{"compound": "α-quartz SiO2", "system": "complex of Sn replacing Si and S replacing O, spin-1/2 center with charge -1 and roughly C1 symmetry", "method": "HSE", "total spin population on the O atoms [electrons]": 0.31, "total spin population on the S atoms [electrons]": 0.28, "total spin population on the Si atoms [electrons]": 0.01, "total spin population on the Sn atoms [electrons]": 0.40}
{"compound": "gas-phase abstraction Ta((CH3)3CN)(N(CH3)2)3 + CH3 → Ta((CH3)3CN)(CH3NCH2)(N(CH3)2)2 + CH4", "method": "ωB97M-V//ωB97X-D3(BJ)", "κ_Eckart (highest TS, 100 °C)": 4.9, "κ_Eckart (highest TS, 200 °C)": 2.6, "κ_Eckart (highest TS, 300 °C)": 1.9, "κ_Eckart (highest TS, 400 °C)": 1.6}
{"compound": "FeCo", "space_group": "Pm-3m", "system": "[110] tensile deformation with full transverse and shear relaxation", "method": "GGA-PBEsol", "remark": "past the first instability in PBEsol", "total magnetic moment of the 2-atom cell at a tensile strain of 15% [Bohr magnetons]": 4.46, "total magnetic moment of the 2-atom cell at a tensile strain of 17.5% [Bohr magnetons]": 4.46, "total magnetic moment of the 2-atom cell at a tensile strain of 20% [Bohr magnetons]": 4.47, "total magnetic moment of the 2-atom cell at a tensile strain of 22.5% [Bohr magnetons]": 4.48, "total magnetic moment of the 2-atom cell at a tensile strain of 25% [Bohr magnetons]": 4.48, "total magnetic moment of the 2-atom cell at a tensile strain of 27.5% [Bohr magnetons]": 4.46}
{"compound": "Ge(111), with one H on each top Ge atom", "system": "C atom (in C3H9Si; bonded to 3 H and Si; one of 3 alike) of the adsorbed product of the step Ge-H* + SiMe3(NMe2) → Ge-SiMe3* + HNMe2, coverage 0.80 per nm²", "method": "r²SCAN on r²SCAN+rVV10 geometries", "remark": "the product may have lower forms", "ground-state Bader charge of C [e]": -0.77, "atoms-in-molecules (AIM) charge on C with the core vacancy present and its charge counted [e]": -1.41, "change in adsorbate Bader electron population from the ground state to the core-hole state (overestimates electron transfer)": 0.34}
{"compound": "gas-phase dissociation TeMe(OSiMe3) → Te(OSiMe3) + CH3", "method": "r²SCAN-D4//ωB97X-D3(BJ)", "remark": "not checked against measurements", "D_0 [eV]": 2.04}
{"compound": "gaseous CuO(hfac)", "system": "hfac: hexafluoroacetylacetonate", "method": "PW6B95-D3(BJ)//ωB97X-D3(BJ)", "remark": "the singlet is spin-contaminated, so the true gap may be twice this", "singlet–triplet energy difference (singlet minus triplet) [kJ/mol]": 25.8}
{"compound": "gaseous Rh(MeCp)2", "system": "name: bis(methylcyclopentadienyl)rhodium", "method": "binary-encounter-Bethe (BEB) theory on G0W0 levels//ωB97X-D3(BJ)", "remark": "not checked against measurements", "Maxwellian electron-impact ionization rate coefficient at Te = 2 eV [m³/s]": 3.4e-15, "Maxwellian electron-impact ionization rate coefficient at Te = 3 eV [m³/s]": 1.6e-14, "Maxwellian electron-impact ionization rate coefficient at Te = 5 eV [m³/s]": 7.4e-14, "Maxwellian electron-impact ionization rate coefficient at Te = 10 eV [m³/s]": 3.1e-13}
{"compound": "MgZnO2, Pmc2₁ phase, with 6.25% of Zn replaced by Al (1.3 × 10^21 cm^-3)", "system": "ordered alloy supercell, periodic charge-neutral doping, pristine r2SCAN lattice constants, SOC not included", "method": "r²SCAN", "remark": "not checked against measurements", "n/ND": 1}
{"compound": "wet-etch step in which aqueous H2PO4⁻ breaks the Si-N bond of the SiCN cluster model Si(CH3)2(NH2)-NHSiH3", "system": "plus 3 explicit H2O, etchant conc. 1 M, proceeding associatively", "method": "ωB97M-V/C-PCM//B3LYP-D4", "remark": "this method missed its lab check; ωB97M-V's Si-N barriers are far below those from measured etch rates", "activation free energy at 25 °C (largest rise from the reactants or any earlier minimum) [kJ/mol]": 62.1, "per-bond log10 TST rate (rate in s⁻¹) for 1 M etchant at T = 25 °C": 1.9}
{"compound": "pristine (010) facet of Pnma NiSi (smallest lattice constant b)", "system": "C atom (bonded to 2 H, N and C; C-N 1.49 Å, C-C 1.52 Å; one of 2 alike) of intact adsorbed SiH2(NEt2)2, at a coverage of 0.44/nm²", "method": "PBEsol ΔSCF on r²SCAN+rVV10 geometries", "remark": "not checked against measurements; the thin slab distorts; the surface is metastable, as it has a lower form", "core-level C 1s binding-energy shift (relative to C bonded to 2 H, N and C in gaseous SiH2(NEt2)2, after adding the adsorbate-free surface's work function) [eV]": -0.63}
{"compound": "rock-salt MgO with 1 Ti for Mg and 1 Mg vacancy in 16 formula units", "system": "lowest arrangement found, stress-free, space group I4/mmm", "method": "GGA-PBEsol", "remark": "not checked against measurements", "wavenumber of the lowest-lying optic mode at the Brillouin-zone centre (31-atom cell, no LO–TO splitting) [cm^-1]": 190, "frequency of the highest zone-center optical mode (31 atoms per cell, no LO/TO splitting) [cm^-1]": 658}
{"compound": "AlAs (F-43m) with Zn on 6.25% of the Al sites (1.4×10²¹ cm⁻³)", "system": "periodic array of neutral dopants, at the undoped r2SCAN lattice, no spin-orbit coupling", "method": "LAK on r²SCAN geometries", "remark": "not checked against measurements", "doping-induced shift of the lowest VBM-derived level [eV]": -0.593, "spectral weight w of the lowest-lying state split from the VB edge [%]": 8, "change in energy with doping of the next-to-lowest level arising from valence band edge splitting [eV]": 0.188, "spectral weight of the second-lowest sublevel of the split valence band edge [%]": 90}
{"compound": "reaction TeH(NiPr2)(g) + e⁻ → Te(NiPr2)(g) + H⁻(g)", "method": "PBE0-D3(BJ)//ωB97X-D3(BJ)", "remark": "not checked against measurements", "thermochemical threshold at 0 K [eV]": 1.77}
{"compound": "reaction Ni(acac)2(g) + 3/2 HCHO(g) → Ni(s) + 3 C2H2(g) + 11/2 CO(g) + 11/2 H2(g)", "system": "acac: acetylacetonate", "method": "RPBE//rev-vdW-DF2", "remark": "this method missed its lab check, putting depositions too far uphill", "electronic energy change of the reaction, ΔE [eV]": 12.15, "reaction free energy at 200 °C with each gas at 1 bar [eV]": 2.53, "reaction free energy at 300 °C with each gas at 1 bar [eV]": 0.87, "reaction free energy at 400 °C with each gas at 1 bar [eV]": -0.79}
{"compound": "SiO2 on Si0.75Ge0.25(001) coherently strained to Si", "system": "Si dangling bond (backed by two Si and one Ge, a model of the Pb1 centre) near the interface, 1.0 Å into the Si0.75Ge0.25 from interface 1, total charge 0, reaction: Si• + NH3 → Si-NH2 + H", "method": "HISS", "remark": "one path at one site in one model; the bonds that change differ from those named; the released atom ends up bonded, not free; not checked against measurements", "forward activation energy [eV]": 1.89}
{"compound": "amorphous GaZnO_x (Ga/Zn = 1/1)", "system": "O atom (bonded to 1 Ga and 2 Zn; 3.13 Å from the defect) at interstitial H (charge -1; as H on metal; nearest metals Zn at 1.6 Å, Ga at 2.1 Å, Ga at 2.4 Å, Zn at 3.0 Å and Zn at 3.1 Å)", "method": "HSE06 on r²SCAN geometries", "remark": "such values missed their lab check; a learned potential made the glass; usually not the lowest form at this charge", "¹⁷O quadrupolar coupling constant C_Q [MHz]": 5.08}